DFT results

PBEsol run on MgAlB4 in Immm, mercury at the aluminum position, sublattice concentration 1/4 finished: average DOS within approximately ±0.4 eV of the Fermi level = 0.173 states/eV per atom
PBE run on chalcopyrite CuBS2, beryllium at the boron position, sublattice concentration 1/8 (remark: doubtful: the moment doesn't fit the electron count, so bands are partly filled on this k-mesh) finished: total spin magnetic moment of the cell = 0.703 μ_B, largest local spin magnetic moment μ_spin = 0.048 μ_B
LDA run on titanium(IV) oxide (TiO2), (001)-cut slab, approximately 9 Å thick, with Se on the outermost O sites finished: average nearest-neighbour interatomic distance = 1.950 Å, thickness between the outermost atoms = 9.482 Å, first-neighbor distance from a substitutional site to the film's host atoms = 2.293 Å
PBE run on K2PtCl4 in P4/mmm, Sb substituting for Pt, 16.7% Sb finished: cell length a = 7.208 Å, c = 4.214 Å, mean distance between the dopant and its 4 nearest neighbours = 2.661 Å, volume change per atom = 1.410 %